DFT results

reaction of adsorbed HCOOH with adsorbed Cl to give adsorbed HCOO and adsorbed HCl on Mo(110) pre-covered with 5.3 Cl atoms per nm², 1.12 nm² cell / harmonic transition-state theory on r2SCAN+rVV10//rev-vdW-DF2 (remark: the same calculation in rev-vdW-DF2 missed its lab check on clean surfaces' barriers; an adsorbed state may be short-lived; the layer rearranges into a higher form than its reference, and a lower one may exist; only an estimate, as no saddle converged) / lg(k_rev/s⁻¹) at 300 °C, site-normalised, unit coverages 10.1